pristine TiN(100), MoCl5 adsorbed on a full inhibitor layer of iodoethane (bound by EtI → C2H5* + I*; 1.7 per nm²), less one molecule per cell,, in-plane cell area 1.78 nm² | transition-state theory on optB88-vdW//r²SCAN+rVV10 (remark: not checked against measurements; its electronic state is in doubt; the inhibitors move aside, over an unknown barrier; with estimated vibrations) | Arrhenius activation energy for molecular desorption (400 °C) 5.58 eV | log10 k$_{des}$ (k$_{des}$ in s⁻¹) for desorption of the intact molecule at 250 °C -34.5 | log10 k$_{des}$ (k$_{des}$ in s⁻¹) for desorption of the intact molecule at 400 °C -22.5 | log10 k$_{des}$ (k$_{des}$ in s⁻¹) for desorption of the intact molecule at 550 °C -14.9
(110)-oriented Mo with a (2×1) superstructure of O in threefold hollows (one O per two surface Mo atoms), tetrakis(dimethylamido)hafnium adsorbed on a full inhibitor layer of (dimethylamino)trimethylsilane (bound by SiMe3(NMe2) → SiC3H9* + C2H6N*; 1.1 per nm²), less one molecule per cell,, in-plane cell area 1.82 nm² | transition-state theory on optB88-vdW//r²SCAN+rVV10 (remark: not checked against measurements; with estimated vibrations) | Arrhenius activation energy for molecular desorption (250 °C) 2.82 eV | log10 k$_{des}$ (k$_{des}$ in s⁻¹) for desorption of the intact molecule at 150 °C -9.2 | log10 k$_{des}$ (k$_{des}$ in s⁻¹) for desorption of the intact molecule at 250 °C -2.7 | log10 k$_{des}$ (k$_{des}$ in s⁻¹) for desorption of the intact molecule at 350 °C 1.6
α-cristobalite SiO$_2$(101) surface with a single-silanol density of 4.9 nm⁻², bis(cyclopentadienyl)ruthenium adsorbed, in-plane cell area 1.63 nm² | transition-state theory on optB88-vdW//r²SCAN+rVV10 (remark: not checked against measurements) | Arrhenius activation energy for molecular desorption (250 °C) 0.80 eV | log10 k$_{des}$ (k$_{des}$ in s⁻¹) for desorption of the intact molecule at 150 °C 6.9 | log10 k$_{des}$ (k$_{des}$ in s⁻¹) for desorption of the intact molecule at 250 °C 8.8 | log10 k$_{des}$ (k$_{des}$ in s⁻¹) for desorption of the intact molecule at 350 °C 10.0 | log10 k$_{des}$ (k$_{des}$ in s⁻¹) for desorption of the intact molecule at 450 °C 10.9
bare (110) face of tungsten, methoxo(methyl)bis(methylcyclopentadienyl)hafnium adsorbed on a full inhibitor layer of aniline (bound by aniline → C6H6N* + ½ H2; 2.7 per nm²), in-plane cell area 1.48 nm² | transition-state theory on r²SCAN+rVV10 (remark: not checked against measurements; with estimated vibrations) | Arrhenius activation energy for molecular desorption (250 °C) 0.89 eV | log10 of the prefactor of molecular desorption in s⁻¹ at 250 °C 18.8 | log10 k$_{des}$ (k$_{des}$ in s⁻¹) for desorption of the intact molecule at 150 °C 8.1 | log10 k$_{des}$ (k$_{des}$ in s⁻¹) for desorption of the intact molecule at 250 °C 10.2 | log10 k$_{des}$ (k$_{des}$ in s⁻¹) for desorption of the intact molecule at 350 °C 11.6
non-crystalline HfO$_2$ with 6.7 surface OH groups per square nanometer, tetrakis(dimethylamido)hafnium adsorbed on a full inhibitor layer of 1-hexyne (bound by BuCCH + OH* → C6H9* + H2O; 5.0 per nm²), less one molecule per cell,, in-plane cell area 1.19 nm² | transition-state theory on r²SCAN+rVV10 (remark: not checked against measurements; one patch of a glass that a learned potential made; with estimated vibrations) | Arrhenius activation energy for molecular desorption (250 °C) 0.71 eV | log10 of the prefactor of molecular desorption in s⁻¹ at 250 °C 19.1 | log10 k$_{des}$ (k$_{des}$ in s⁻¹) for desorption of the intact molecule at 150 °C 10.6 | log10 k$_{des}$ (k$_{des}$ in s⁻¹) for desorption of the intact molecule at 250 °C 12.2
bare (0001) face of ruthenium, tris(acetylacetonato)iridium adsorbed, in-plane cell area 1.57 nm² | transition-state theory on optB88-vdW//r²SCAN+rVV10 (remark: not checked against measurements; crowded by its periodic images; the adsorbed molecule has a nearly broken bond) | Arrhenius activation energy for molecular desorption (250 °C) 3.50 eV | log10 k$_{des}$ (k$_{des}$ in s⁻¹) for desorption of the intact molecule at 150 °C -18.9 | log10 k$_{des}$ (k$_{des}$ in s⁻¹) for desorption of the intact molecule at 250 °C -10.9 | log10 k$_{des}$ (k$_{des}$ in s⁻¹) for desorption of the intact molecule at 350 °C -5.5 | log10 k$_{des}$ (k$_{des}$ in s⁻¹) for desorption of the intact molecule at 450 °C -1.6
Al$_2$O$_3$ (amorphous, bare surface), bis(ethylcyclopentadienyl)ruthenium adsorbed on a full inhibitor layer of aniline (bound by aniline → C6H6N* + H*; 2.7 per nm²), less one molecule per cell,, in-plane cell area 1.11 nm² | transition-state theory on r²SCAN+rVV10 (remark: not checked against measurements; crowded by its periodic images; one patch of a glass that a learned potential made; with estimated vibrations) | Arrhenius activation energy for molecular desorption (250 °C) 1.18 eV | log10 of the prefactor of molecular desorption in s⁻¹ at 250 °C 18.2 | log10 k$_{des}$ (k$_{des}$ in s⁻¹) for desorption of the intact molecule at 150 °C 4.1 | log10 k$_{des}$ (k$_{des}$ in s⁻¹) for desorption of the intact molecule at 250 °C 6.9 | log10 k$_{des}$ (k$_{des}$ in s⁻¹) for desorption of the intact molecule at 350 °C 8.7
bare (111) face of copper, tricarbonyl(trimethylenemethane)ruthenium adsorbed on a full inhibitor layer of p-toluidine (bound by toluidine → C7H8N* + ½ H2; 4.0 per nm²), less one molecule per cell,, in-plane cell area 1.48 nm² | transition-state theory on optB88-vdW//r²SCAN+rVV10 (remark: not checked against measurements; with estimated vibrations) | Arrhenius activation energy for molecular desorption (250 °C) 0.68 eV | log10 k$_{des}$ (k$_{des}$ in s⁻¹) for desorption of the intact molecule at 150 °C 9.5 | log10 k$_{des}$ (k$_{des}$ in s⁻¹) for desorption of the intact molecule at 250 °C 11.1 | log10 k$_{des}$ (k$_{des}$ in s⁻¹) for desorption of the intact molecule at 350 °C 12.1